We ran HISS on a Si dangling bond (backed by three O) with added F near the interface of SiO2 on Si0.5Ge0.5(001) strained to Si (a-SiO2 side of interface 2, d = 3.2 Å) (remark: one site in one model; shallow levels aren't counted; a lower structure may be missing) and found that its equilibrium defect charge state across the full band gap of Si0.5Ge0.5 is 0.00 e.